We ran r2SCAN+D3(BJ) on Al1 Ga1 N1 Sb1 [P3m1] (remark: doubtful) and found that its mean Fermi speed is 5.363 10⁵ m/s.
We ran DFT-PBEsol on Ni3Al (trinickel aluminide) [Cmmm] (remark: doubtful) and found that its mean Fermi speed is 2.281 10⁵ m/s.